Computed values

PBEsol predicts that tetragonal YLaPo2 in P4/mmm (remark: doubtful: the cell and its end members may not have kept one structure) has an enthalpy of mixing ΔH_mix from the Fm-3m end members LaPo and YPo of 25.28 meV atom⁻¹.